First-principles data

1. γ-Ca2GeO4(100)/trigonal SrMg2As2(10-11): r2SCAN+rVV10 W_sep 0.84 J/m^2, shortest film–substrate distance 2.04 Å, interface dipole potential -1.75 eV
2. scheelite ZrGeO4(001)/cubic SiC2N4(100): r2SCAN+rVV10 with HSE06 band edges band offset VBM(film) − VBM(substrate) -1.44 eV, band offset CBM(film) − CBM(substrate) -1.18 eV
3. P2/c Lu2WO6(001) on R-3c LaAlO3(11-20): r2SCAN+rVV10 with HSE06 band edges band offset VBM(film) − VBM(substrate) -0.78 eV, band offset CBM(film) − CBM(substrate) -1.28 eV
4. Nb/AlGaN2(10-10) interface: r2SCAN with HSE06 band edges (remark: this method failed its lab check) Ec − EF at the interface 1.69 eV, EF − Ev at the interface 2.49 eV
5. bct Pa(110) contact to hexagonal MoS2(0001): r2SCAN+rVV10 with HSE06 band edges (remark: this method failed a lab check: a barrier's change between two metals on one substrate) Ec − EF at the interface 0.66 eV, EF − Ev at the interface 0.79 eV
6. P-6m2 InSe(0001) on P213 RuSi(100): r2SCAN+rVV10 with HSE06 band edges band offset VBM(film) − VBM(substrate) -0.78 eV, band offset CBM(film) − CBM(substrate) -0.37 eV
7. vertical MoTeS/MoTe2 heterostructure of monolayers: r2SCAN+rVV10 E_bind 17.94 meV/Å^2, interlayer spacing 3.569 Å, interface dipole energy 0.211 eV
8. Pd3W on amorphous HfSiO4: DFT (r2SCAN) (remark: a learned potential made the glass) vacuum work function of the separated metal slab 4.540 eV, work of separation W_sep without relaxation 0.602 J/m^2
9. SrSi/Si(100) interface: DFT (r2SCAN) interfacial energy 0.56 J/m^2
10. Au3Cu on ZnO(000-1): DFT (r2SCAN) interfacial energy 0.98 J/m^2
11. R-3m KLaTe2(01-12) on R-3 CaPdF6(11-20): r2SCAN+rVV10 W_sep 2.89 J/m^2, shortest film–substrate distance 2.21 Å, interface dipole potential -1.62 eV
12. CuAu(101) deposited on Ti-terminated PbTiO3(100) (tetragonal perovskite type): r2SCAN+rVV10 interfacial separation 2.12 Å
13. 4H-SiC channel with a Zr0.6Si0.4O1.22N0.52 dielectric: r2SCAN with hybrid band edges (remark: a learned potential made the glass; this method failed a lab check: barrier for electrons) conduction band offset (insulator relative to the semiconductor) 0.551 eV
14. R-3 ZnGeO3(0001) on R-3c Al2O3(0001): r2SCAN+rVV10 with HSE06 band edges band offset VBM(film) − VBM(substrate) -0.87 eV, band offset CBM(film) − CBM(substrate) -4.60 eV
15. Er2Pt/Ga2AsP(001) interface: r2SCAN with HSE06 band edges (remark: this method failed its lab check; 4f levels left out) Ec − EF at the interface 0.68 eV, EF − Ev at the interface 1.13 eV
16. ZrO2/largely disordered AlTl interface, interfacial oxygen 4.5 nm⁻²: DFT (r2SCAN) (remark: a learned potential made the glass) vacuum work function of the separated metal slab 4.899 eV
17. Bi(0001)/monolayer BiOCl contact: r2SCAN+rVV10 with HSE06 band edges (remark: this method failed a lab check: a barrier's change between two contacts, against spectra) EF − Ev at the interface 3.699 eV
18. cubic LaTe(100) contact to zircon-type HfSiO4(110): r2SCAN+rVV10 with HSE06 band edges (remark: this method failed a lab check: a barrier's change between two metals on one substrate) Ec − EF at the interface 1.32 eV, EF − Ev at the interface 5.97 eV
19. cubic CdTe(110)/cubic ZnAl2O4(110): r2SCAN+rVV10 with HSE06 band edges band offset VBM(film) − VBM(substrate) 2.52 eV, band offset CBM(film) − CBM(substrate) -2.23 eV
20. I-42m Cu2ZnGeSe4(103) on I-42d AgAlS2(103): r2SCAN+rVV10 W_sep 1.51 J/m^2, shortest film–substrate distance 2.25 Å, interface dipole potential -0.86 eV
21. SnSe(010) (Cmcm)/tetragonal K2UO4(001): r2SCAN+rVV10 with HSE06 band edges band offset VBM(film) − VBM(substrate) 1.43 eV, band offset CBM(film) − CBM(substrate) -1.36 eV
22. orthorhombic V2B3(010)/tetragonal Sr3SiO5(101): r2SCAN+rVV10 shortest film–substrate distance 1.78 Å, interface dipole potential 2.16 eV
23. Ir(001) deposited on Bi2O3(−101) (bismite type): r2SCAN+rVV10 interfacial separation 2.05 Å
24. Al0.875Ga0.125Sb/In0.875Ga0.125As0.875Sb0.125 on InAs(001): HSE06 + SOC band offset CBM(second layer) − CBM(first layer) -1.317 eV, band offset VBM(first layer) − VBM(second layer) 0.136 eV, calculated band gap Eg of the first layer 1.358 eV, calculated band gap Eg of the second layer 0.177 eV